Calculated properties

We ran PBEsol on the band of the Si-O stretch of OH bonded to Hf and Si (one mode per cell) at the reacting site before the step O-HfCl3* + H2 → O-HfHCl2* + HCl (earlier: HfCl4 binds at O-H and loses Cl as HCl) on hydroxylated α-cristobalite SiO₂(101) (single silanols, 4.9 OH/nm²) (in-plane cell area of 1.6 nm²) (remark: not checked against measurements; less sure, as it couples to atoms that were held) and found that its IR intensity per cell from the dynamic dipole normal to the surface is 31 km/mol.
We ran harmonic transition-state theory on RPBE//rev-vdW-DF2 on the reaction Ru(Me-amd)2(CO)2* → Ru(Me-amd)2(CO)* + CO* on Al-terminated RuAl(100) precovered with 22.3 Ru per nm² (1.61 nm² cell, Me-amd: N,N'-dimethylacetamidinate) (remark: the program warned about an electronic state; the search may have missed a lower arrangement of the layer; may be too fast, as any rise to the separated fragments isn't counted) and found that its base-10 logarithm of the reactive sticking coefficient at 300 °C is 0.0.